First-principles data

With r2SCAN, we obtain for the (100) surface of orthorhombic Ir1 Sn1 Y1 (space group Pnma, #62) (top layer Y, then Sn) a surface formation energy of 1.33 J m-2.
Calculations on a substitutional sodium impurity at the barium site in orthorhombic Ba2 Ge1 (space group Pnma, #62) (site 4c at 0.15 0.25 0.58, in the growth that favours it most) with r2SCAN with HSE06 band edges yield a defect formation energy E^f for a mid-gap Fermi level of 0.27 eV.
Calculations on the (100) surface of monoclinic SrCu(OH)4·H2O (space group P2/c, #13) (top layer a half-occupied layer of O, then H and H) with r2SCAN yield a directionally averaged tensile surface stress of 0.2 N/m.
Calculations on a substitutional fluorine impurity at the oxygen site in tetragonal O4 Si1 Zr1 (space group I41/amd, #141) (in the growth that favours it most) with r2SCAN with HSE06 band edges yield a defect formation energy E^f for a mid-gap Fermi level of -0.08 eV.
Calculations on a complex of a substitutional strontium impurity at the hafnium site and a substitutional zirconium impurity at the hafnium site in o-HfO2 (space group Pca21, #29) with r2SCAN (remark: the host may rearrange around Sr_Hf–Zr_Hf(+2); the host may rearrange around Sr_Hf(+2)) yield a binding energy of the complex (positive means attraction) for Sr_{Hf}⁺² + Zr_{Hf}⁰ ⇌ (Sr_{Hf}–Zr_{Hf})⁺² of 0.01 eV.
With r2SCAN+rVV10 with HSE06 band edges, we obtain for a selenium vacancy in gamma-Sr2GeSe4 (site 8c at 0.06 0.28 0.14) (remark: further charges may be stable) a ZPL position for electron capture by a center of charge +1 of 1.83 eV, a structural relaxation energy after a defect of charge +1 captures an electron of 0.78 eV, a mean phonon energy of the q → q − 1 electron-capture transition with q = +1 of 23 meV, a lower-bound Huang-Rhys factor for capture of an electron by the defect with charge +1 of 34.0, a classical barrier height E_b for radiationless electron capture at defect charge +1 of 0.35 eV and a peak emission energy E_em for electron capture at charge +1 (if radiative) of 1.05 eV.
With r2SCAN, we obtain for the (001) surface of tetragonal Bi2 Cl1 Er1 O4 (space group P4/mmm, #123) (top layer a half-occupied layer of Cl, then Bi) a surface formation energy of 0.39 J m-2.
With r2SCAN, we obtain for the (110) surface of tetragonal Fe1 Ga1 Mn1 (space group I4mm, #107) (top layer Fe1 Ga1 Mn1, then Fe1 Ga1 Mn1) an outward relaxation of surface Mn atoms relative to the slab center of 0.09 angstrom, an outward relaxation of surface Fe atoms relative to the slab center of -0.22 angstrom and an outward relaxation of surface Ga atoms relative to the slab center of 0.30 angstrom.